First-principles data

A surface Ni atom (bonded to 4 Si, and to O of the adsorbate; 0.1 Å above the adsorbate-free surface's top heavy atom) beside intact adsorbed Si(OEt)4 on clean (010)-oriented NiSi surface (Pnma convention, b shorter than a and c) (surface concentration Γ = 0.44 nm⁻²) was studied in PBEsol ΔSCF on r2SCAN+rVV10 geometries (remark: its lab check passed, but had no case like this; the thin slab distorts; the surface is metastable, as it has a lower form; its calibration, in a metal, may not carry over), where its core-level Ni 2p3/2 binding energy (from the Fermi level, calibrated to one measured line) equals 852.85 eV.